Calculated properties

r²SCAN+rVV10 run on a free-standing (111) film of 4 cation layers cut from cubic (Fm-3m) HfO2, bare, held to its symmetry (remark: not checked against measurements; keeps its phase only while its symmetry is held) finished: mean cation Bader charge in cation layer 1 (counted from the surface, mean of both faces) = 2.68 e, mean cation Bader charge in cation layer 2 (counted from the surface, mean of both faces) = 2.70 e